Computed values

S2Sb3Sc3SeTe6, isolated sheet / SevenNet-0 (machine-learned potential) (remark: doubtful: the cell and its end members may not have kept one structure) / mixing enthalpy ΔH_mix with respect to ScSbSeTe2 and ScSbSTe2 in the same 2D structure 0.809 meV atom⁻¹